DFT results

r2SCAN+rVV10 gives an N atom (in C11H24N3Zr; bonded to H, 2 C and Zr; donating an H bond to O) of reacted ZrCp(NMe2)3 (turned into C11H24N3Zr (with H from the slab, on Ga and O)) on InGaZnO4 (amorphous, 6.9 surface OH per nm²) (coverage 0.86 per nm²) (remark: one small patch, and a learned potential made the glass; the surface is metastable, as it has a lower form; other products may be lower) a nitrogen–hydrogen bond length of 1.07 Å, a nitrogen–carbon bond length of 1.48 Å, a nitrogen–zirconium bond length of 2.33 Å, a H···acceptor distance of the hydrogen bond donated to O of 1.59 Å and a perpendicular height above the outermost heavy atom of the adsorbate-free substrate of 0.9 Å.